Computed values

otherwise clean (110)-oriented GaAs surface, reaction H* + H* → H2(g) (recombinative desorption) at two bonded surface atoms (Al-H and As-H), 1.35 nm² simulation cell by ωB97M-V//r2SCAN+rVV10 (remark: not checked against measurements) -> reaction energy with products at infinite separation 0.36 eV, energy of reaction to the adsorbed products (desorption not included) 0.22 eV, energy cost of desorbing the gaseous product from the surface 0.15 eV
SiHI$_{2}$* on Si-terminated tetragonal MoSi$_{2}$(112) with Cl* preadsorbed at 8.1 nm⁻², periodic surface cell of 1.24 square nanometres by RPBE//rev-vdW-DF2 (remark: the same calculation in rev-vdW-DF2 missed its lab check on clean surfaces; the surface itself rearranges; the layer rearranges into a higher form than its reference, and a lower one may exist; an adsorbed state may be short-lived; the layer has a lower arrangement that the search missed; may include a further rebuilding of the surface) -> coverage-induced change in adsorption energy from the clean surface (positive if weaker) 2.30 eV
a-InGaO (In:Ga = 2:1), O atom (bonded to 2 In and 2 Ga; 3.65 Å from the defect) at an O vacancy with one H 2.8 Å away (charge -1; as H on metal; the missing O was bonded to 2 In and 2 Ga; the metals nearest to the vacant site are In at 1.8 Å, Ga at 1.9 Å, In at 2.2 Å, Ga at 2.5 Å and Ga at 3.6 Å) by LAK on r2SCAN geometries (remark: such values missed their lab check; a learned potential made the glass; metals trap two of the electrons, and in HSE06 such forms are almost never as stable as charge +1; includes a lasting rearrangement of the glass) -> C_Q(¹⁷O) 3.58 MHz
4H-SiC, magnesium–magnesium defect pair (Mg$_{\mathrm{Si}}$–Mg$_{\mathrm{Si}}$), 4H polytype, charge 0, spin 2, on the hexagonal site of Si and the quasi-cubic site of Si, about C1 symmetry, nucleus: C with 3 Si at 1.84 to 1.85 Å and 1 Mg at 2.11 Å, 3.25 Å from the atom with the most spin by r2SCAN on HSE06 geometries (remark: a state with opposed spins is lower; the ground state is unsure) -> integrated spin magnetization in the atom's Voronoi volume 0.250 electrons
single In atom adsorbed on the distorted bare (100) surface of cubic TaN by transition-state theory on rev-vdW-DF2 (remark: the same calculation in r2SCAN+rVV10 missed its lab check on barriers; a soft, vacancy-free slab, unlike the real crystal) -> k$_{hop}$,2 per path, second-easiest direction (T = 25 °C) 1.2e+06 s⁻¹, k$_{hop}$,2 per path, second-easiest direction (T = 100 °C) 2e+07 s⁻¹, k$_{hop}$,2 per path, second-easiest direction (T = 250 °C) 4.8e+08 s⁻¹, k$_{hop}$,2 per path, second-easiest direction (T = 400 °C) 2.8e+09 s⁻¹
breaking of the Si-N bond by F⁻(aq) in silicon nitride modeled as the cluster Si(NH$_{2}$)$_{3}$-NH$_{2}$, no extra explicit waters, [etchant] = 1 mol/L, by an associative mechanism by PBE0-D3(BJ)/SMD//B3LYP-D4 (remark: this method missed its lab check; with so few waters the separated reactants lie too high, so the etchant seems too reactive) -> Gibbs free energy of association of the separated reactants into the reactant complex at 25 °C 6.1 kJ mol⁻¹, G$_{rel}$ of the 1st TS (forming Si–F bond, 25 °C, zero at separated reactants) 37.0 kJ mol⁻¹, Gibbs free energy of the intermediate (adduct) relative to the separated reactants at 25 °C 14.0 kJ mol⁻¹, Gibbs free energy of TS2 (Si–N bond cleavage) relative to the separated reactants at 25 °C 109.2 kJ mol⁻¹, ΔG$_{PC}$ relative to isolated reactants (T = 25 °C) 48.9 kJ mol⁻¹
F⁻/NH$_{4}$⁺ attack on the Si–N bond of Si(OSiH$_{3}$)(NH$_{2}$)$_{2}$–NHSiH$_{3}$ (SiON cluster model) in water, associative mechanism, 3 additional explicit waters, preformed etchant complex at 1 mol/L by ωB97M-V/SMD//B3LYP-D4 (remark: this method missed its lab check; probably overstates the barrier, as another protonated group would leave first; ωB97M-V's Si-N barriers are far below those from measured etch rates) -> Gibbs energy of activation at 25 °C taken as the largest increase from the reactants or any preceding minimum on or off the reaction path 56.3 kJ mol⁻¹, common logarithm of the transition-state theory (TST) rate per bond per second with 1 molar pre-associated etchant at 25 °C 2.9
a regular Si-O bond near the interface of HfO2/SiO2 on Si(110), 1.0 Å into the amorphous SiO2 from interface 1, the upper (110) face of Si against SiO2, total charge 0, reaction: among the atoms of Si-O + H2, a step that breaks H-H and forms O-H and Si-H by r2SCAN + harmonic transition-state theory (remark: one path at one site in one model; a more direct path may be much lower; may include a change elsewhere in the stack; the reactants have a lower arrangement; only H's modes are counted, with one too many at the saddle; no tunnelling; not checked against measurements) -> forward kinetic isotope effect, k$_{H}$/k$_{D}$, at 125 °C 0.7, forward kinetic isotope effect, k$_{H}$/k$_{D}$, at 400 °C 1.0
initially clean diamond(100)-(2×1) with symmetric dimers after adsorption of 7.9 O atoms per nm², removal of one surface atom as CO2(g), in-plane supercell area: 1.01 nm2 by RPBE//r2SCAN+rVV10 (remark: not checked against measurements; a rebuilt layer, which a real surface needn't reach; an upper bound; r2SCAN+rVV10's magnetism here may be an artefact) -> ΔE$_{removal}$ at the most favorable site found, with any ligands drawn from the surface 0.69 eV
α-cristobalite SiO$_{2}$(101) with a single-silanol density of 4.9 nm⁻², reaction O-H* + SiCl4 + MeNH2 → O-SiCl3* + MeNH2·HCl (first ligand exchange), computational cell spanning 1.63 nm^2 by HSE06-D3(BJ)//r2SCAN+rVV10 with a CCSD(T) cluster correction (remark: r2SCAN+rVV10 missed its lab check on barriers) -> reaction barrier with respect to the adsorbed initial state 0.59 eV, transition-state energy relative to the separated reactants -0.79 eV, reverse energy barrier from the product state before desorption 1.76 eV, effective activation barrier E$_{eff}$ (maximum height of any state above any preceding state, desorption included) 1.63 eV
amorphous InGaZnO4, In atom (bonded to 5 O; 3.69 Å from the defect) at an O vacancy with one H 4.0 Å away (charge -1; as H on metal; the missing O was bonded to 1 In, 1 Ga and 1 Zn; the metals nearest to the vacant site are Ga at 1.4 Å, In at 1.7 Å, Zn at 2.2 Å, Zn at 3.3 Å and In at 3.5 Å) by r²SCAN (remark: such values missed their lab check, which had only other elements; a learned potential made the glass; metals trap two of the electrons, and in HSE06 such forms are almost never as stable as charge +1) -> C_Q(¹¹⁵In) 271 MHz, quadrupolar asymmetry parameter η$_{Q}$ 0.34
gaseous ZrCpMe2, name: (cyclopentadienyl)dimethylzirconium by G0W0@ωB97X-D3(BJ)//ωB97X-D3(BJ) (remark: not checked against measurements) -> BE of occupied level 1 (levels counted from the highest, degeneracies grouped) 6.2 eV, BE of occupied level 2 (levels counted from the highest, degeneracies grouped) 8.6 eV, BE of occupied level 3 (levels counted from the highest, degeneracies grouped) 9.3 eV, BE of occupied level 4 (levels counted from the highest, degeneracies grouped) 9.5 eV, BE of occupied level 5 (levels counted from the highest, degeneracies grouped) 13.1 eV, BE of occupied level 6 (levels counted from the highest, degeneracies grouped) 13.4 eV
gas-phase insertion reaction of SiHCl with AlF$_{3}$ giving Al(SiHClF)F$_{2}$ by ωB97X-D3(BJ) -> length of the reacting Al–F bond in the first reactant 1.64 Å, first-reactant Mayer bond order for the Al–F bond that undergoes reaction 1.15, Al partial charge in the first reactant (Hirshfeld scheme) 0.86 e
saddle point for the gas-phase B(CH$_{3}$)$_{3}$ + CH$_{3}$OH → B(CH$_{3}$)$_{2}$(OCH$_{3}$) + CH$_{4}$ protonolysis reaction, singlet pathway by ωB97X-D3(BJ) -> distance between the B and C atoms of the bond being broken 1.82 Å, bond order (Mayer) of the B–C bond undergoing cleavage 0.73, distance between the H and O atoms of the bond being broken 1.23 Å, bond order (Mayer) of the H–O bond undergoing cleavage 0.43, forming B–O bond length 1.61 Å, Mayer's bond order for the nascent boron-oxygen bond 0.68
gaseous HfF4(NMe3), name: tetrafluoro(trimethylamine)hafnium by G0W0@ωB97X-D3(BJ)//ωB97X-D3(BJ) (remark: not checked against measurements) -> BE of occupied level 7 (levels counted from the highest, degeneracies grouped) 14.9 eV, BE of occupied level 8 (levels counted from the highest, degeneracies grouped) 15.0 eV, BE of occupied level 9 (levels counted from the highest, degeneracies grouped) 15.3 eV, BE of occupied level 10 (levels counted from the highest, degeneracies grouped) 15.6 eV, BE of occupied level 11 (levels counted from the highest, degeneracies grouped) 15.7 eV, BE of occupied level 12 (levels counted from the highest, degeneracies grouped) 17.2 eV
MgF2(110), reaction Mg* + 2 F* + 2 CH3OH(g) → Mg vacancy + Mg(OCH3)2(g) + 2 HF(g) at a top Mg atom (originally bonded to 5 F), 1.58 nm² cell by ωB97M-V//r2SCAN+rVV10 (remark: r2SCAN+rVV10 missed its lab check on which materials etch) -> energy change of the overall reaction per etched atom 7.29 eV